Simulation summary

bulk CdTe (F-43m) in which 6.25% of the tellurium sites are occupied by antimony (impurity density 9.0×10²⁰ cm⁻³), charge-neutral periodic doping, cell fixed to the undoped r2SCAN+rVV10 lattice, dopant site symmetry -43m by r2SCAN (remark: not checked against measurements) => average Sb nearest-neighbor distance 2.748 Å, displacement of the Sb atom from its ideal lattice site 0.00 Å, mean radius R_1 of the replaced atom's first coordination shell in the dopant-free host 2.822 Å